With optPBE-vdW, we obtain for Ca3Y in Cmmm a density of states within about 0.2 eV of the Fermi energy of 1.794 states/eV per atom, a Fermi-surface average of v_F of 1.601 10⁵ m/s and a relative energy vs. the P4/nmm polymorph of 53.27 meV/atom.
Calculations on lanthanum tin bromide (La2SnBr2) in P-3m1, trigonal with r²SCAN+D3(BJ) (remark: without LO-TO splitting) yield a highest-frequency Γ mode without LO–TO splitting of 154 cm^-1.